Simulation summary

* Pb2SeBr2 [R-3m]: r2SCAN+SOC valence-band spin splitting Δv 0.00 meV, VB spin-splitting coefficient α 0.00 eV Å, magnitude of the conduction-band spin splitting 0.00 meV, linear spin-splitting coefficient of the conduction band 0.00 eV Å